Calculated properties

Formula; System; Theory; Remark; Result
(101̄0)-oriented AlN whose outermost Al atoms each carry one NH₂ and whose outermost N atoms each carry one H; "surface N atom (bonded to 2 H and Al, and to Si of the adsorbate; 0.1 Å above the adsorbate-free surface's top heavy atom) beside the adsorbed product of the step N-H* + SiCl4 → N-SiCl3* + HCl, surface coverage 1.08 nm⁻²"; HSE06 ΔSCF on r2SCAN+rVV10 geometries; "its lab check passed, but had no case like this; the product may have lower forms"; "EB(N 1s) (adsorbate-free surface E_vac = 0, calibrated to one experimental line) 403.01 eV; N 1s BE shift from the substrate signal 2.07 eV"
clean Al(111); "N atom (bonded to 2 C and Zr, and to Al of the surface; one of 2 alike) of intact adsorbed ZrCp(NMe2)3, surface coverage 0.91 nm⁻²"; RPBE ΔSCF on r2SCAN+rVV10 geometries; "its lab check passed, but had no case like this; partly dissociated, with a bond stretched by over 18%"; BE(N 1s) relative to the Fermi edge with single-line experimental calibration 398.58 eV
sphalerite-type ZnS(110) with one H₂S for each top-layer Zn, one third of them dissociated into SH and H; "N atom (in C2H8N, which has no bond to the surface; bonded to 2 H and 2 C; donating 2 H bonds to S) of reacted HNMe2 (turned into C2H8N (with H from the slab, with no bond to the surface)), surface coverage 0.82 nm⁻²"; PBEsol ΔSCF on r2SCAN+rVV10 geometries; "its lab check passed, but had no case like this; the surface is metastable, as it has a lower form; other products may be lower"; EB(N 1s) (adsorbate-free surface E_vac = 0, calibrated to one experimental line) 406.67 eV
hydroxylated bixbyite In₂O₃(111) surface with 3.4 bridging OH groups per nm²; "N atom (in C8H24N4Ta; bonded to 2 C and Ta, and to In of the surface) of the adsorbed product of the step O-H* + Ta(NMe2)5 → O-Ta(NMe2)4* + HNMe2, surface coverage 0.56 nm⁻²"; HSE06 ΔSCF on r2SCAN+rVV10 geometries; "its lab check passed, but had no case like this; the product may have lower forms"; EB(N 1s) (adsorbate-free surface E_vac = 0, calibrated to one experimental line) 402.35 eV
bare wurtzite ZnO(10-10); "N atom (in C4H13N2Si; bonded to 2 C and Si, and to Zn of the surface) of the adsorbed product of the step SiH(NMe2)3 → SiH(NMe2)2* + NMe2*, coverage 0.75 per nm²"; PBEsol ΔSCF on r2SCAN+rVV10 geometries; "its lab check passed, but had no case like this; the product may have lower forms"; EB(N 1s) (adsorbate-free surface E_vac = 0, calibrated to one experimental line) 405.10 eV
hydroxylated m-HfO₂(1̄11) surface with terminal OH, bridging OH and H₂O coverages of 2.3, 2.3 and 2.3 nm⁻²; N atom (bonded to 2 C, and to Hf of the surface) of intact adsorbed pyridine, surface coverage 0.76 nm⁻²; r2SCAN ΔSCF on r2SCAN+rVV10 geometries; its lab check passed, but had no case like this; EB(N 1s) (adsorbate-free surface E_vac = 0, calibrated to one experimental line) 404.91 eV
hydroxylated α-cristobalite SiO₂(101) (single silanols, 4.9 OH/nm²); "N atom (in C8H17CoN2; bonded to 2 C and Co; accepting an H bond from O; one of 2 alike) of the adsorbed product of the step O-H* + Co(iPr-amd)2 → O-Co(iPr-amd)* + HiPr-amd (iPr-amd = N,N'-diisopropylacetamidinato), surface coverage 0.61 nm⁻²"; r2SCAN ΔSCF on r2SCAN+rVV10 geometries; "its lab check passed, but had no case like this; the product may have lower forms"; EB(N 1s) (adsorbate-free surface E_vac = 0, calibrated to one experimental line) 403.27 eV
bare β-Si3N4(10-10); "surface N atom (bonded to 3 Si, and to B of the adsorbate; 0.4 Å above the adsorbate-free surface's top heavy atom) beside intact adsorbed BCl3, coverage 0.76 per nm²"; HSE06 ΔSCF on r2SCAN+rVV10 geometries; "its lab check passed, but had no case like this; at best metastable, as a reacted form is lower; a bond of the surface opens"; "EB(N 1s) (adsorbate-free surface E_vac = 0, calibrated to one experimental line) 405.66 eV; N 1s BE shift from the substrate signal 2.07 eV"
bare (101̄0) face of GaN; "N atom (in H7NSi3; bonded to 3 Si) of reacted trisilylamine (split into H7NSi3 (on N) and 2 × H (on Ga)), surface coverage 1.01 nm⁻²"; r2SCAN ΔSCF on r2SCAN+rVV10 geometries; "its lab check passed, but had no case like this; other products may be lower"; "EB(N 1s) (adsorbate-free surface E_vac = 0, calibrated to one experimental line) 403.18 eV; N 1s BE shift from the substrate signal 1.39 eV; initial-state contribution to the N 1s core-level shift relative to the substrate peak 0.37 eV; ΔBE_final(N 1s) vs. substrate peak 1.02 eV"
Si(100)-(2×1), with one OH and one H on each dimer, and every OH on the same side of the row; "N atom (in C12H31MoN4; bonded to C and Mo; one of 2 alike) of reacted Mo(NtBu)2(NMe2)2 (turned into C12H31MoN4 (with H from the slab, on O)), coverage 0.42 per nm²"; PBEsol ΔSCF on r2SCAN+rVV10 geometries; "its lab check passed, but had no case like this; the surface is metastable, as it has a lower form; other products may be lower; less sure, as electrons probably drifted into a level that the hole pulls down"; EB(N 1s) (adsorbate-free surface E_vac = 0, calibrated to one experimental line) 401.81 eV
clean Ir(111); "N atom (in C2H6N; bonded to 2 C, and to 2 Ir of the surface) of the adsorbed product of the step Ti(NMe2)3* → Ti(NMe2)2* + NMe2* (earlier: Ti(NMe2)4 dissociates at its bond to NMe2), surface coverage 0.98 nm⁻²"; PBEsol ΔSCF on r2SCAN+rVV10 geometries; "its lab check passed, but had no case like this; the product may have lower forms"; BE(N 1s) relative to the Fermi edge with single-line experimental calibration 398.94 eV
bare Pd(111); "N atom (in H3N2; bonded to H and N, and to Pd of the surface) of the adsorbed product of the step N2H4 → NHNH2* + H* (N2H4 dissociates at a bond to H), coverage 0.95 per nm²"; RPBE ΔSCF on r2SCAN+rVV10 geometries; the product may have lower forms; BE(N 1s) relative to the Fermi edge with single-line experimental calibration 398.08 eV
(001)-oriented monoclinic HfO₂ between (001)-oriented TaN electrodes; "N atom (bonded to 1 Al at 1.86 Å and 3 Ta at 2.11 to 2.34 Å; bonded to the added Al; in the electrode's outer plane) at Al on Ta's site (0.3 Å outside the electrode's outer plane) in a stack"; r2SCAN ΔSCF; "atoms' shifts narrowly missed their lab check; one small model of the interface; the stack has a lower, rebuilt form; includes a wider rearrangement of the stack"; "N 1s CEBE (zero at EF, scale calibrated to one measured line) 396.64 eV; ΔBE of N 1s (reference: mean line inside the electrode, defect absent) -1.07 eV"
chlorinated α-Al₂O₃(0001) (5.1 terminal Cl/nm², 5.1 bridging OH/nm²); "N atom (in C9H24HfN3; bonded to 2 C and Hf, and to Al of the surface; one of 2 alike) of the adsorbed product of the step O-H* + Hf(NEtMe)4 → O-Hf(NEtMe)3* + HNEtMe, surface coverage 0.73 nm⁻²"; PBEsol ΔSCF on r2SCAN+rVV10 geometries; "its lab check passed, but had no case like this; the product may have lower forms"; EB(N 1s) (adsorbate-free surface E_vac = 0, calibrated to one experimental line) 405.31 eV
amorphous InGaZnO4 with 6.9 OH per nm²; N atom (bonded to 2 C and Hf, and to Ga of the surface) of intact adsorbed Hf(NEtMe)4, coverage 0.43 per nm²; HSE06 ΔSCF on r2SCAN+rVV10 geometries; "its lab check passed, but had no case like this; one small patch, and a learned potential made the glass; the surface is metastable, as it has a lower form; at best metastable, as a reacted form is lower"; EB(N 1s) (adsorbate-free surface E_vac = 0, calibrated to one experimental line) 403.41 eV
am-Ta₂O₅ with a surface OH concentration of 4.7 per nm²; "N atom (in C6H18N3Zr; bonded to 2 C and Zr; accepting an H bond from O; one of 3 alike) of the adsorbed product of the step O-H* + Zr(NMe2)4 → O-Zr(NMe2)3* + HNMe2, surface coverage 0.79 nm⁻²"; r2SCAN ΔSCF on r2SCAN+rVV10 geometries; "its lab check passed, but had no case like this; one small patch, and a learned potential made the glass; the surface is metastable, as it has a lower form; the product may have lower forms"; EB(N 1s) (adsorbate-free surface E_vac = 0, calibrated to one experimental line) 402.56 eV
clean, distorted cubic TaN(100) surface; "N atom (bonded to 2 C and Hf, and to Ta of the surface; N-C 1.47 to 1.49 Å, N-Hf 2.28 Å, N-surface Ta 2.32 Å; one of 2 alike) of intact adsorbed Hf(NEtMe)4, surface coverage 0.65 nm⁻²"; r2SCAN ΔSCF on r2SCAN+rVV10 geometries; "its lab check passed, but had no case like this; the thin slab distorts; the surface is metastable, as it has a lower form; the slab is probably too thin, so it may be 0.4 eV off; the hole is probably overscreened in this small cell"; "BE(N 1s) relative to the Fermi edge with single-line experimental calibration 399.21 eV; N 1s BE shift from the substrate signal 0.79 eV; ΔBE_final(N 1s) vs. substrate peak 1.20 eV"
clean Ge(100)-p(2×2) with buckled dimers; N atom (bonded to H and 2 Si, and to Ge of the surface) of intact adsorbed SiMe3(NHSiMe3), surface coverage 0.78 nm⁻²; r2SCAN ΔSCF on r2SCAN+rVV10 geometries; its lab check passed, but had no case like this; EB(N 1s) (adsorbate-free surface E_vac = 0, calibrated to one experimental line) 403.79 eV
bare (110) face of GaAs; "N atom (in H3N2; bonded to H and N, and to Ga of the surface) of the adsorbed product of the step N2H4 → NHNH2* + H* (N2H4 dissociates at a bond to H), surface coverage 0.74 nm⁻²"; PBEsol ΔSCF on r2SCAN+rVV10 geometries; "its lab check passed, but had no case like this; the product may have lower forms"; EB(N 1s) (adsorbate-free surface E_vac = 0, calibrated to one experimental line) 403.36 eV
amorphous HfO₂ capacitor with TiN(001) electrodes; "N atom (bonded to 6 Ti at 2.08 to 2.11 Å; 3.0 Å from the defect's centre; 2.1 Å into the electrode from the electrode's other outer plane) at O on N's site (4.2 Å into the electrode from the electrode's outer plane) in a stack"; PBEsol ΔSCF on r2SCAN geometries; "atoms' shifts narrowly missed their lab check; one small model of the interface; the stack has a lower, rebuilt form"; "N 1s CEBE (zero at EF, scale calibrated to one measured line) 397.62 eV; ΔBE of N 1s (reference: mean line inside the electrode, defect absent) 0.26 eV; N 1s core-level shift in the initial-state approximation, relative to the average for atoms inside the electrode in the absence of the defect 0.18 eV; N 1s BE shift due to core-hole screening, relative to the mean line inside the electrode with the defect absent 0.08 eV"
NH-terminated TiN(111) (1 ML of NH on the sites of the next N layer); "surface N atom (bonded to 3 Ti, and to Ti of the adsorbate; 0.1 Å above the adsorbate-free surface's top heavy atom) beside the adsorbed product of the step N-H* + Ti(OiPr)4 → N-Ti(OiPr)3* + iPrOH, surface coverage 1.08 nm⁻²"; r2SCAN ΔSCF on r2SCAN+rVV10 geometries; "its lab check passed, but had no case like this; an idealized termination; the product may have lower forms; the hole is probably overscreened in this small cell"; "BE(N 1s) relative to the Fermi edge with single-line experimental calibration 396.26 eV; N 1s BE shift from the substrate signal -0.96 eV; ΔBE_final(N 1s) vs. substrate peak 0.17 eV"
bare diamond(100), with symmetric dimers (2×1); "N atom (in C8H23HfN4; bonded to 2 C and Hf; N-C 1.45 Å, N-Hf 2.03 Å) of reacted Hf(NMe2)4 (split into C8H23HfN4 (on C) and H (on C)), coverage 0.99 per nm²"; HSE06 ΔSCF on r2SCAN+rVV10 geometries; "its lab check passed, but had no case like this; other products may be lower"; EB(N 1s) (adsorbate-free surface E_vac = 0, calibrated to one experimental line) 403.31 eV
bare Co(0001); N atom (bonded to 3 C, and to Co of the surface) of intact adsorbed NEt3, coverage 1.19 per nm²; r2SCAN ΔSCF on r2SCAN+rVV10 geometries; "its lab check passed, but had no case like this; the hole is probably overscreened in this small cell"; BE(N 1s) relative to the Fermi edge with single-line experimental calibration 399.61 eV
nitrided 4H-SiC/SiO₂ stack with (0001) and (000-1) interfaces; "N atom (bonded to 1 H at 1.03 Å and 3 Si at 1.86 to 1.96 Å; bonded to the added H; 1.2 Å into the amorphous SiO2 from the interface at the Si face (0001) of 4H-SiC) at interstitial H (charge +1; 1.4 Å into the amorphous SiO2 from the interface at the Si face (0001) of 4H-SiC) in a stack"; r2SCAN ΔSCF on HSE06 geometries; "atoms' shifts narrowly missed their lab check; one small model of the interface"; N 1s XPS peak position in binding energy (4H-SiC VBM at zero, calibrated to one measured peak) 399.20 eV
hydroxylated hexagonal La2O3(0001), with 10.0 OH per nm²; "N atom (bonded to 2 H and C, and to La of the surface; donating 2 H bonds to O) of intact adsorbed aniline, coverage 0.83 per nm²"; HSE06 ΔSCF on r2SCAN+rVV10 geometries; "its lab check passed, but had no case like this; one of several forms of this termination; the surface is metastable, as it has a lower form; a bond of the surface opens; a little less sure, as it converged slowly"; EB(N 1s) (adsorbate-free surface E_vac = 0, calibrated to one experimental line) 403.31 eV
bare (111) face of Cu₂O; "N atom (in C5H8N2; bonded to 3 C; one of 2 alike) of reacted 1,3-dimethylimidazol-2-ylidene (turned into C5H8N2O (with O from the slab, with no bond to the surface)), surface coverage 0.81 nm⁻²"; HSE06 ΔSCF on r2SCAN+rVV10 geometries; "its lab check passed, but had no case like this; another termination may be more stable; the surface is metastable, as it has a lower form; includes a rearrangement of the slab; other products may be lower; less sure, as electrons probably drifted into a level that the hole pulls down"; EB(N 1s) (adsorbate-free surface E_vac = 0, calibrated to one experimental line) 406.42 eV
Mo(110), with half a layer of O in threefold hollows (2×1); "N atom (in C8H21N2Si; bonded to H, C and Si) of reacted SiH2(NHtBu)2 (split into C8H21N2Si (on O) and H (on Mo)), coverage 0.55 per nm²"; r2SCAN ΔSCF on r2SCAN+rVV10 geometries; "its lab check passed, but had no case like this; other products may be lower"; BE(N 1s) relative to the Fermi edge with single-line experimental calibration 398.50 eV
(1̄11)-oriented monoclinic ZrO₂ after surface hydroxylation (4.5 × 10¹⁴ OH/cm² in bridging sites); "N atom (in C2H6NZr; bonded to 2 C and Zr) of the adsorbed product of the step O-H* + (O)2Zr(NMe2)2* → (O)3Zr(NMe2)* + HNMe2 (earlier: Zr(NMe2)4 binds at O-H and loses NMe2 as HNMe2, then the grafted group loses NMe2 as HNMe2 to another O-H), surface coverage 0.75 nm⁻²"; PBEsol ΔSCF on r2SCAN+rVV10 geometries; "its lab check passed, but had no case like this; the product may have lower forms"; EB(N 1s) (adsorbate-free surface E_vac = 0, calibrated to one experimental line) 402.15 eV
clean Rh(111); "N atom (in NH; bonded to H, and to 3 Rh of the surface) of the adsorbed product of the step NH2* → NH* + H* (earlier: NH2 is adsorbed alone), surface coverage 1.01 nm⁻²"; r2SCAN ΔSCF on r2SCAN+rVV10 geometries; the product may have lower forms; BE(N 1s) relative to the Fermi edge with single-line experimental calibration 397.58 eV
hydroxylated rutile SnO₂(110) slab, 4.7 terminal OH and 4.7 μ-OH per nm²; "N atom (in C2H8NOSn; bonded to H, 2 C and Sn; donating an H bond to O) of the adsorbed product of the step (O)2Sn(NMe2)2* + H2O → (O)2Sn(NMe2)(OH)* + HNMe2 (earlier: Sn(NMe2)4 binds at O-H and loses NMe2 as HNMe2, then the grafted group loses NMe2 as HNMe2 to another O-H), surface coverage 0.78 nm⁻²"; PBEsol ΔSCF on r2SCAN+rVV10 geometries; "its lab check passed, but had no case like this; one NMe2 had taken a further hydrogen beforehand, which the equation doesn't show; the product may have lower forms"; EB(N 1s) (adsorbate-free surface E_vac = 0, calibrated to one experimental line) 405.59 eV
bare (110) face of In₀.₅Ga₀.₅As; N atom (bonded to 2 H and C, and to Ga of the surface) of intact adsorbed aniline, surface coverage 0.69 nm⁻²; PBEsol ΔSCF on r2SCAN+rVV10 geometries; "its lab check passed, but had no case like this; the alloy is an ordered stand-in"; EB(N 1s) (adsorbate-free surface E_vac = 0, calibrated to one experimental line) 405.21 eV
(0001) surface of ruthenium with every fcc hollow occupied by one hydrogen atom; "N atom (in C16H40N4Ta, which has no bond to the surface; bonded to H, 2 C and Ta) of reacted Ta(NtBu)(NEt2)3 (turned into C16H40N4Ta (with H from the slab, with no bond to the surface)), surface coverage 0.63 nm⁻²"; PBEsol ΔSCF on r2SCAN+rVV10 geometries; "its lab check passed, but had no case like this; other products may be lower; the hole is probably overscreened in this small cell"; BE(N 1s) relative to the Fermi edge with single-line experimental calibration 400.77 eV